Computed values

Ti-decorated Σ9 (221)[1-10] symmetric tilt grain boundary in fcc Cu, substituting for Cu, 5.21 solute atoms per nm²
functional: PBEsol + Landauer transport
remark: the same calculation in r2SCAN missed its lab check on pure metals' clean boundaries; the solute changed the boundary's structure; may not be converged
increase in resistance-area product over the clean boundary: 0.313 fΩ m²
specific resistance (resistance × area): 0.559 fΩ m²
mean electron reflection probability: 39.0 %
area-normalized Landauer conductance: 0.6965 ×10¹⁵ S/m²

B at the (11-21)[1-100] symmetric tilt grain boundary in hcp Ru, interstitial, 2.39 solute atoms per nm²
functional: LAK + Landauer transport
remark: the same calculation in r2SCAN missed its lab check on pure metals' clean boundaries; may not be converged
increase in resistance-area product over the clean boundary: 0.155 fΩ m²
specific resistance (resistance × area): 0.552 fΩ m²
mean electron reflection probability: 46.5 %
area-normalized Landauer conductance: 0.8411 ×10¹⁵ S/m²